Calculated properties

r2SCAN+U run on orthorhombic CdTiO3 (Pnma) finished: energy of formation = -2.53 eV per atom [observed: CdTiO3 (hexagonal, R-3): formation enthalpy = -1186.6 kJ/mol (298 K)]
r²SCAN run on trigonal Li6Cu8Al15 (P-3m1) finished: net moment = 0.00 μB per atom
GGA-PBE run on TiRuBe2 (Fm-3m) finished: net moment = 0.00 μB per atom
r2SCAN+D4, from the optical spectrum run on YGeTe4 (Cmcm) finished: plasma energy of the free electrons = 4.97 eV